Simulation summary

* Zr2CIn MAX phase: SevenNet-0 (machine-learned potential) volume 18.6 Å³/atom